First-principles data

- Al₀.₃₁₂₅Ga₀.₆₈₇₅As₀.₁₂₅Sb₀.₈₇₅/AlSb₀.₅₆₂₅As₀.₄₃₇₅ heterostructure grown on InAs(001): HSE06 + spin-orbit coupling ΔEc (AlSb0.5625As0.4375 relative to Al0.3125Ga0.6875As0.125Sb0.875) -0.00861 eV, ΔEv (Al0.3125Ga0.6875As0.125Sb0.875 relative to AlSb0.5625As0.4375) 0.427 eV, calculated band gap of Al₀.₃₁₂₅Ga₀.₆₈₇₅As₀.₁₂₅Sb₀.₈₇₅ 0.918 eV, calculated band gap of AlSb0.5625As0.4375 1.34 eV
- Ca₀.₅Ba₀.₅HfO₃/SrSnO₃ heterostructure grown on SrSnO₃(001): a dielectric-dependent hybrid + spin-orbit coupling (remark: this method failed a lab check: barrier for electrons) ΔEc (SrSnO3 relative to Ca0.5Ba0.5HfO3) -1.88 eV
- Al₀.₆₈₇₅In₀.₃₁₂₅N/AlN heterostructure grown on GaN(0001): HSE06 + spin-orbit coupling ΔEc (AlN relative to Al0.6875In0.3125N) 1.62 eV, calculated band gap of AlN 5.08 eV
- GaSb/In0.875Al0.125As0.4375Sb0.5625 on GaSb(001): HSE06 + spin-orbit coupling ΔEc (In₀.₈₇₅Al₀.₁₂₅As₀.₄₃₇₅Sb₀.₅₆₂₅ relative to GaSb) -0.435 eV, ΔEv (GaSb relative to In₀.₈₇₅Al₀.₁₂₅As₀.₄₃₇₅Sb₀.₅₆₂₅) 0.102 eV, calculated band gap of GaSb 0.589 eV, calculated band gap of In₀.₈₇₅Al₀.₁₂₅As₀.₄₃₇₅Sb₀.₅₆₂₅ 0.256 eV